compound, system, functional, remark, result
oxygen vacancy near the a-HfO2/a-In3GaZn2O8 interface, "2.8 Å deep in the a-In3GaZn2O8 layer measured from interface 2, bonded to 3 In and 1 Zn", hybrid DFT (HSE06), one site in one model; one charge is only metastable; the glass itself may hold the carrier; a lower structure may be missing; this method missed its lab check, "vertical trap level ET − EV(a-In3GaZn2O8) for charge +2 → +1 2.95 eV; reorganization energy in the final charge state, q = +2 → +1 0.65 eV; vertical trap level ET − EV(a-In3GaZn2O8) for charge +1 → +2 1.25 eV; reorganization energy in the final charge state, q = +1 → +2 1.05 eV; configuration-coordinate difference ΔQ between the +2 and +1 charge states 5.0 amu^½ Å"
HfO2 (amorphous), "one He atom, at the bottleneck of one simulation cell, within a ring of 4 Hf and 4 O, centered 1.89 Å from the nearest atom of the unperturbed glass, shortest contact He···O 2.09 Å", r²SCAN+rVV10, "a learned potential made the glass; the top is approximate, as no saddle converged", length of the activated jump 5.4 Å; maximum net host-atom displacement Δr_max for the jump 0.3 Å; ETS − E(shallower site) for that single hop at coarser settings 0.82 eV; single-hop migration barrier from the deeper site (coarser settings) 0.83 eV
elementary step AlClI2* → AlClI* + I* at the Al/Co-terminated (110) surface of CoAl, -, optB88-vdW//rev-vdW-DF2, the same calculation in rev-vdW-DF2 missed its lab check; an adsorbate has partly split, activation energy (Ea) relative to the adsorbed reactant state 0.10 eV
the gas-phase ion-pair formation e⁻ + ZnH(NEt2) → ZnH⁻ + NEt2⁺ (rearranged) + e⁻, -, PBE0-D3(BJ)//ωB97X-D3(BJ), not checked against measurements, thermochemical threshold at 0 K 7.29 eV
the gas-phase dissociation SiHFCl2⁻ → SiFCl2 + H⁻, -, ωB97M-V//ωB97X-D3(BJ), not checked against measurements, ΔE of dissociation at 0 K 3.51 eV
Ta(NMe2)5 adsorbed on β-Si3N4(0001) with 6.0 OH and 6.0 NH per nm², "adsorbed without dissociation, 0.67/nm²", r²SCAN+rVV10, "not checked against measurements; the surface is metastable, as it has a lower form; at best metastable, as a reacted form is lower in r2SCAN+rVV10", E_ads (negative for stable adsorption) -0.89 eV
gas-phase CO⁺ formation via e⁻ + Ni(CO)4 → Ni(CO)3 + CO⁺ + 2e⁻, -, PBE0-D3(BJ)//ωB97X-D3(BJ), not checked against measurements, thermochemical threshold at 0 K 15.11 eV
Si–H oxidation reaction of Si(OH)F2-H with the HO2⁻ ion in aqueous solution, "stepwise oxidation mechanism, 3 additional explicit waters, etchant concentration 1 mol/L", ωB97M-V/SMD//B3LYP-D4, "this method missed its lab check; probably too high, as this functional overestimates saddles with a long O-O bond", "ΔE‡_elec(gas) contribution to ΔG‡ (25 °C) 113.2 kJ mol⁻¹; ΔΔG‡_solv (continuum model, 25 °C) -13.4 kJ mol⁻¹; zero-point energy contribution to the Gibbs free energy of activation at 25 °C -14.9 kJ mol⁻¹; thermal enthalpy component of the free energy barrier at 25 °C 1.4 kJ mol⁻¹; entropic contribution (−TΔS‡) to the Gibbs free energy of activation at 25 °C -3.3 kJ mol⁻¹"
"Al-O scission by HO2⁻(aq) (no O-O scission in the anion, Al2O3 modeled as the cluster Al(OH)2(H2O)-OAl(OH)2(H2O))", "1 M etchant, 3 more waters treated explicitly, bond from the metal to the incoming group forms first", ωB97M-V/SMD//B3LYP-D4, "this method missed its lab check; includes the metal's uptake of water; the metal may hold too few waters; forms with a further bridge, which can be much lower, were left out", electronic energy of the third intermediate relative to the separated reactants (with the bond whole and a new group other than water on the metal) -132.9 kJ/mol; electronic energy of the fourth transition state (Al–O bond breaking) with respect to the isolated reactants -98.6 kJ mol⁻¹; E_elec(PC) rel. to isolated reactants -116.0 kJ mol⁻¹
amorphous InGaZnO4 cooled from the melt at 3 K/ps, "O atom (bonded to 1 In, 1 Ga and 2 Zn; to 1 In, 1 Ga and 1 Zn without the defect; 3.18 Å from the defect) at an O vacancy (charge 0; the missing O was bonded to 2 Ga and 1 Zn; nearest metals Zn at 1.4 Å, Ga at 1.6 Å, Ga at 2.6 Å, Ga at 3.2 Å and Zn at 3.5 Å)", DFT (r2SCAN), "such values missed their lab check; a learned potential made the glass; the sign means little, as η is near 1", C_Q (e²qQ/h) of ¹⁷O -2.70 MHz; quadrupolar asymmetry 0.96
"freestanding Hf0.5Zr0.5O2 membrane with (011) faces and 8 cation layers, derived from the polar oIII polymorph (Pca2_1)", "polar along c, Hf and Zr ordered in alternate layers, positive face with 3 adsorbed H2O minus 1 H⁺, negative face with 3 adsorbed H2O plus 1 H⁺, all per 37 Å²", one-shot HSE06 on r²SCAN+rVV10 orbitals and geometries, not checked against measurements, "E_surf (mean of both faces, relative to the crystal and free H2O at 0 K) -0.03 J/m2; energy with respect to the bulk monoclinic (P21/c) phase and isolated H2O at 0 K 58.2 meV per cation; E_rel of the parent crystal (reference: bulk monoclinic P21/c) 66.1 meV per cation"
reaction Zn(C2H5)(dmap)* → Zn(C2H5)* + dmap* on Cu(111), dmap: 1-dimethylamino-2-propoxide, optB88-vdW//rev-vdW-DF2, the same calculation in rev-vdW-DF2 missed its lab check; DFT didn't follow the whole path, activation energy (Ea) relative to the adsorbed reactant state 0.27 eV; transition-state energy referenced to the vapor-phase reactant -1.41 eV
"Ge(100) (2×1) surface with two H per dimer, one on each dimer atom", "reaction Ge-H* + BCl3 → Ge-BCl2* + HCl (ligand exchange on a hydrogen-ended surface), A = 1.28 nm² per surface cell", transition-state theory on RPBE//r²SCAN+rVV10, not checked against measurements, "log₁₀ of the rate of crossing the barrier from the gas, per free site, in s⁻¹, at p = 1 Torr and T = 100 °C -22.1; log₁₀ of the rate of crossing the barrier from the gas, per free site, in s⁻¹, at p = 1 Torr and T = 200 °C -17.0; log₁₀ of the rate of crossing the barrier from the gas, per free site, in s⁻¹, at p = 1 Torr and T = 300 °C -13.6; log₁₀ of the rate of crossing the barrier from the gas, per free site, in s⁻¹, at p = 1 Torr and T = 400 °C -11.2"
"GaEt3 adsorbed on bare Si(100), with buckled dimers (p(2×2))", "adsorbed without dissociation, 0.85/nm²", RPBE-D3//r²SCAN+rVV10, "the same calculation in r2SCAN+rVV10 missed its lab check; at best metastable, as a reacted form is lower in r2SCAN+rVV10", E_ads (negative for stable adsorption) -1.03 eV
"GaN (wurtzite), Y content 33.3% of cation sites", "(0001) film, in-plane biaxial strain +1%, a single quasi-random Ga32Y16N48 configuration", r²SCAN+rVV10, this method missed its lab check, ε∞ (E ⊥ c) 6.07; optical dielectric constant along the c-axis 6.06
AlN (10-10) facet with one Al–NH2 bond per top Al and one N–H bond per top N, "reaction N-AlMe2* + H → N-AlMe(CH2)* + H2 (hydrogen abstraction by a radical; following N-H* + AlMe3 → N-AlMe2* + CH4; the grafted Al is bonded to one N and one NH2 of the surface), in-plane supercell area of 0.93 nm²", HSE06-D3(BJ)//r²SCAN+rVV10, not checked against measurements, ΔE_rxn (separated reactants → separated products) -0.18 eV; reaction energy from isolated reactants to adsorbed products (before desorption) -0.23 eV; desorption energy E_des of the gaseous product 0.06 eV
gas-phase reaction Ru(tmm)(CO)2 + SiH3NHSiH3 → RuH(N(SiH3)2)(tmm)(CO)2, second reactant: a molecular model of an imide bridge; surface modeled: silicon nitride; tmm: trimethylenemethane, r²SCAN-D4//ωB97X-D3(BJ), "not checked against measurements; the pair has a much lower bound form, so the molecule may stay on the site instead; a species has a lower, rearranged form; a species is a high-lying triplet, not what would really form", ΔrH(298 K) 130.2 kJ mol⁻¹
reaction Co(iPr-dad)2* → Co(CH3CH(CH3)NCHCNCH(CH3)CH3)(iPr-dad)* + H* on Si-terminated CoSi2(111), "iPr-dad: 1,4-diisopropyl-1,4-diazabutadiene", RPBE//rev-vdW-DF2, "the reactant is unbound in this method, so this means little", activation energy (Ea) relative to the adsorbed reactant state 0.95 eV
Pt interstitial in a-Ta4N5, "largest interstitial voids as initial sites, relaxed, arithmetic mean over sites", RPBE on r²SCAN geometries, not checked against measurements; a learned potential made the glass, solution energy referenced to bulk Pt 0.33 eV
clean iridium (111) surface, "reaction C5H5* → C5H4* + H* (ligand's decomposition on a metal; following CpH → C5H5* + H), A = 1.02 nm² per surface cell", r²SCAN+rVV10, -, reaction barrier 1.20 eV; reverse activation energy 0.39 eV
cubic diamond (C), "vacancy, total spin moment of 1 μB in the +1 charge state and 0 μB in the 0 charge state", HISS, the spin is unsure; may be a broken-symmetry spin state; this method missed its lab check, E(1+/0) - E_VBM 0.72 eV; donor ionization energy (1+/0) 5.30 eV
"vacancy-compensated Hf-doped AlN in the layered hexagonal phase, kept flat, with 6.25% Hf and 2.08% vacancies per cation site", "cell and ions relaxed to zero stress, single Al44Hf3N48 SQS cell", DFT (LDA), the same calculation in HSE06 missed its lab check, calculated VBM–CBM gap (counting any defect levels) 2.76 eV
single Mo atom adsorbed on a pseudomorphic Cu bilayer on Ru(0001), -, transition-state theory on PBEsol with r²SCAN+rVV10's prefactor, "not checked against measurements; the adatom is metastable, as it's lower once it enters or rearranges the surface; functionals disagree on its spin; the added element's arrangement is assumed", per-path rate constant for hopping in the lowest-barrier direction at 25 °C 1.7e+08 s⁻¹; per-path rate constant for hopping in the lowest-barrier direction at 100 °C 1.3e+09 s⁻¹; per-path rate constant for hopping in the lowest-barrier direction at 250 °C 1.3e+10 s⁻¹; per-path rate constant for hopping in the lowest-barrier direction at 400 °C 4.5e+10 s⁻¹
α-cristobalite SiO2(101) with 4.9 single silanols per nm², "band of the bend of CH bonded to two C and Hf (mixed with the C-C stretch of CH bonded to two C and Hf; the 3rd highest in wavenumber of 6 such; 2 modes per cell) at the reacting site after the step O-Hf(C5H5)(NMe2)2* → O-HfH(C5H5)(NMe2)* + MeN=CH2 (earlier: HfCp(NMe2)3 binds at O-H and loses NMe2 as HNMe2), 1.6 nm² cell", r²SCAN+rVV10, such values missed their lab check in r2SCAN+rVV10; the product may have lower forms, intensity-weighted harmonic frequency ΣI_iω_i/ΣI_i 1076 cm-1